Computed values

tetragonal FeIr₄AgGa₂ in P4/mmm, tetragonal / MACE-MPA-0 (machine-learned potential) (remark: doubtful: it relaxed to a cell whose proportions differ from the given one's by over 8%; without LO-TO splitting) / top zone-centre optical mode 216 1/cm
cubic cesium lead chloride in Pm3̄m, cubic / MACE-MPA-0 (machine-learned potential) (remark: without LO-TO splitting) / top zone-centre optical mode 105 1/cm
orthorhombic Mg₃YTe₄ in Cmmm, orthorhombic / PET-OMAD-S (machine-learned potential) (remark: without LO-TO splitting) / top zone-centre optical mode 263 1/cm
hexagonal ErAgIn in P6̄2m, hexagonal / MACE-MPA-0 (machine-learned potential) (remark: without LO-TO splitting) / top zone-centre optical mode 145 1/cm
tetragonal Y₂CuZn₄Ga₃ in P4̄m2, tetragonal / HSE06 (remark: without LO-TO splitting) / top zone-centre optical mode 252 1/cm
monoclinic NiAgCu₃ in Cm, monoclinic / MACE-MPA-0 (machine-learned potential) (remark: without LO-TO splitting) / top zone-centre optical mode 217 1/cm
tetragonal Ti₄WMn₅ in P4/mmm, tetragonal / PET-OMat-S (machine-learned potential) (remark: without LO-TO splitting) / top zone-centre optical mode 299 1/cm
orthorhombic Cs₃KRb₂O₆ in Imm2, orthorhombic / SevenNet-l3i5 (machine-learned potential) (remark: without LO-TO splitting) / top zone-centre optical mode 767 1/cm